Computed values

LaPdSi [#187], uniaxial strain ∥ [11̄00]: +1.2% by HISS+SOC → calculated energy band gap 0.00 eV
K₂In₂Si₃GeO₁₂ [#1] by r2SCAN → enthalpy of formation -2.45 eV/atom
Ag4CuGaAs [P4/mmm] by r2SCAN+SOC → average volume per atom 17.4 Å³ per atom
MgPbSSe [P4/mmm] by LDA (remark: without LO-TO splitting) → ω_max(Γ) 200 cm-1